Computed values

Calculations on Na2ZnSe2 in Cmc21 with r2SCAN+rVV10 yield an inverse effective permittivity 1/ε(∞) − 1/ε(0) for cooling by polar phonon emission of 0.1012.
With r2SCAN+rVV10, we obtain for hexagonal antiperovskite Ba3SbN an inverse effective permittivity 1/ε(∞) − 1/ε(0) for cooling by polar phonon emission of 0.0791.